AlN(10-10) terminated by one F per surface Al atom and one H per surface N atom, recoil ejection of F from the surface, F recoil perpendicular to and away from the surface, outermost site, 1 F–Al surface bond, cell area 0.93 nm², 0 K by r2SCAN molecular dynamics (remark: not checked against measurements; from the kinematics of one elastic head-on hit from behind, so not a sputtering threshold) -> binary-collision lower limit on the He ion energy needed for the threshold recoil 13.6 eV, binary-collision lower limit on the Ne ion energy needed for the threshold recoil 7.85 eV, binary-collision lower limit on the Ar ion energy needed for the threshold recoil 8.97 eV, binary-collision lower limit on the Kr ion energy needed for the threshold recoil 13.0 eV, binary-collision lower limit on the Xe ion energy needed for the threshold recoil 17.8 eV, threshold electron energy for knock-on ejection 63.9 keV
hexagonal La2O3, vanadium on the lanthanum site, total magnetization (μB): 1 for q = +3, 0 for q = +2 by HISS (remark: such values missed their lab check) -> E_rel (q = +3, from the q = +2 geometry) 1.16 eV, Huang–Rhys factor on the q = +3 potential energy surface, starting from the q = +2 structure 42, effective phonon energy ħΩ in charge state +3, along the +3/+2 configuration coordinate 23 meV, E_rel (q = +2, from the q = +3 geometry) 1.25 eV, Huang–Rhys factor on the q = +2 potential energy surface, starting from the q = +3 structure 41, effective phonon energy ħΩ in charge state +2, along the +3/+2 configuration coordinate 26 meV
cubic Y2O3 (space group Ia-3), Bi on Y's site, on the Y site with 6 O neighbours at a mean 2.28 Å, net spin 0 μB at charge +2 and 1 μB at charge +1 by HSE06 hybrid DFT (remark: one charge is never the lowest (negative U); such energies were too low in their lab check) -> vertical optical emission energy, conduction band to defect, charge +2 before capture 2.33 eV, vertical optical ionization energy, electron to the conduction band, initial charge state +1 5.00 eV
O at an interstitial site in amorphous In-Ga-Zn oxide (In:Ga:Zn = 3:2:1 at. ratio), site where the defect resides as a peroxide in charge state 0, first O coordinated by In (2.11, 2.34, 2.56 Å), second O by In (2.17, 2.26, 2.31 Å) by r2SCAN meta-GGA (remark: a learned potential made the glass; not checked against measurements, and a related check on crystals missed; a single hole may be bound too weakly; one site in one model; includes a lasting rearrangement of the glass) -> acceptor level (−/0) below Ec 0.89 eV, acceptor level (−/0) above Ev 0.56 eV
a-GaZnO (Ga:Zn = 1:1), Zn atom (bonded to 4 O; 3.97 Å from the defect) at an O vacancy holding one H (charge +1; as H on metal; the missing O was bonded to 2 Ga and 1 Zn; nearest metals Ga at 1.5 Å, Ga at 2.1 Å, Zn at 2.3 Å, Ga at 3.3 Å and Ga at 3.4 Å) by HSE06 on r2SCAN geometries (remark: such values missed their lab check; a learned potential made the glass) -> ⁶⁷Zn NQCC (C_Q) -27.1 MHz
Co substituting for Ru at the Σ9 (221)[1-10] symmetric tilt grain boundary in CsCl-type RuAl, one solute atom per 0.80 nm² by r2SCAN meta-GGA (remark: not checked against measurements) -> min E_seg vs. substitutional solute in bulk RuAl (E_seg < 0: segregation favored) -0.18 eV
6-cation-layer rutile (P42/mnm) TiO2(110) slab in vacuum, 2×1 cell, bare, doped with 1 N for O and 1 F for O per 38 Å² cell, dopants in the middle layers by r2SCAN on r2SCAN+rVV10 geometries (remark: not checked against measurements) -> N substitution energy, HF and NH3 consumed and H2O produced 1.549 eV per N, absolute change on doping in the vacuum-level difference between the two faces 0.13 eV
non-crystalline In–Ga–Zn oxide with [In]:[Ga]:[Zn] = 3:1:1, 14 Zn atoms, defect-free, melt-quenched sample 8 by r2SCAN meta-GGA (remark: not checked against measurements; a learned potential made the glass) -> initial-state contribution to the zinc 1s binding-energy shift, averaged over the 9 atoms bonded to 4 O and referenced to the average of all zinc atoms 0.01 eV, initial-state contribution to the zinc 1s binding-energy shift, averaged over the 3 atoms bonded to 5 O and referenced to the average of all zinc atoms -0.27 eV
perovskite BaTiO3 with 2 Ba replaced by Pb in a supercell of 8 formula units, single SQS, zero stress, space group Cm, pseudocubic a ≤ b ≤ c by GGA-PBEsol (remark: not checked against measurements) -> unit cell parameter a 3.954 angstrom, lattice parameter b 3.954 angstrom, lattice parameter c 4.034 angstrom, V per formula unit 63.06 Å3, mean angle subtended at a shared anion by adjacent octahedral cations 171.7 degrees, max. cell-angle deviation from 90° 0.2 degrees
Re (space group P6_3/mmc, hexagonal), freestanding 0.48-nm-thick (10-10)-oriented thin film, 4 atomic layers, Re termination top and bottom, bulk-truncated d12 = 0.80 Å by RPBE on rescaled r2SCAN geometries (remark: not checked against measurements) -> per-atom excess energy E_exc vs. bulk (0 K) 1.049 eV per atom, effective surface energy γ_eff at 0 K (excess energy per nominal area) 2.68 J/m²
transfer of C2H5 from Al(C2H5)2(Cp)* to the surface, leaving Al(C2H5)(Cp)* and C2H5*, on Al/Rh-terminated RhAl(110) by harmonic transition-state theory on optB88-vdW//rev-vdW-DF2 (remark: the same calculation in rev-vdW-DF2 missed its lab check on barriers; an adsorbate's ring lies on the surface, and has nearly left its metal) -> log10 of the forward rate constant in s⁻¹ at 200 °C 10.4, log10 of the forward rate constant in s⁻¹ at 300 °C 10.8, log10 of the forward rate constant in s⁻¹ at 400 °C 11.2, log10 of the reverse rate coefficient in s⁻¹ per surface site at 300 °C, for unit coverages of the reacting species 7.9
oxidation of the Si-Si bond in the silicon cluster model SiH(SiH3)2-SiH3 by H2O2 in aqueous solution, microsolvated by 2 additional waters, etchant at 1 mol L⁻¹, alternative to the lowest-energy path found, oxidation in a single step by ωB97M-V/C-PCM//B3LYP-D4 (remark: this method missed its lab check) -> Gibbs free energy of activation ΔG‡ at 25 °C for the greatest climb from the reactants or any previously reached minimum 143.5 kJ mol⁻¹